r²SCAN run on monoclinic Ge3Ni4Ru4Si5 [Pm] finished: density of states within about 0.4 eV of the Fermi energy = 0.295 states/eV per atom
PBE run on tetragonal Mo (molybdenum) [I4/mmm] finished: density of states within about 0.4 eV of the Fermi energy = 0.931 states/eV per atom, max. Γ phonon freq. (computed cell) = 271.0 cm⁻¹
PW91 run on tetragonal In8LaMn4 [I4/mmm] finished: density of states within about 0.4 eV of the Fermi energy = 0.668 states/eV per atom, spin polarization around the Fermi energy = -35.36 %, maximum local spin moment = 2.789 μB
PBEsol run on rutile tungsten(IV) oxide [P42/mnm] (remark: doubtful) finished: density of states within about 0.4 eV of the Fermi energy = 0.242 states/eV per atom